Computed values

rhombohedral Rb₃TbCl₆ (space group R3) was studied in r²SCAN, where its formation energy equals -2.4 eV/atom.

Within an independent-particle absorption spectrum (r2SCAN, shifted to HSE06's gap), trigonal MgZn₂P₂ (space group P3̄m1) is found to have a high-frequency dielectric constant ε_∞ in the independent-particle approximation of 10.14, a long-wavelength birefringence in the independent-particle approximation of 0.030, a static refractive index in the independent-particle approximation of 3.18, a polarization-dependent absorption edge shift of 0.04 eV and a computed blueshift of the optical absorption onset from the electronic band gap of 1.50 eV.

rhombohedral Rb₂K₂BeAs₂ (space group R3̄m) was studied in r²SCAN, where its mean atomic volume equals 37 Å³ per atom.

Within r2SCAN+rVV10, orthorhombic NaSbBr₄ (space group Pnna) is found to have a mass density of 4.07 g/cm^3, an energy relative to the most stable decomposition products of 34 meV per atom and an E_coh of 2.65 eV/atom.

Within HSE, monoclinic KFeSeS (space group C2/m) is found to have a computed E_gap of 2.2 eV.

TlCaF3 (space group Pm-3m) was studied in HSE, where its mean atomic volume equals 18 Å³ per atom.

Within HSE, trigonal GeBrCl (space group P3m1) is found to have a computed lowest direct bandgap of 3.30 eV.

rhombohedral NiO₂ (space group R3̄m) was studied in HSE, where its computed E_gap equals 2.6 eV.

Within r²SCAN, Tl3NbO4 (space group Ama2) is found to have a magnetization M of 0.0 μB/atom.

L12 Fe3Ni (space group Pm-3m) was studied in r²SCAN, where its maximum magnetic moment on an individual atom equals 2.94 μB, its saturation magnetic polarisation J_s equals 2.29 T, its magnitude of the spin polarisation of the Fermi-level density of states equals 74 % and its magnetic energy difference ΔE = E_other − E_FM (lowest-energy other order) equals 110 meV per magnetic atom.

Sr2MgO2Cl2 (space group I4/mmm) was studied in DD-r2SCANH with spin-orbit coupling, where its computed E_gap equals 6.8 eV.

Within r²SCAN, orthorhombic Y₅Pt₃ (space group Pnma) is found to have a computed E_gap of 0.0 eV.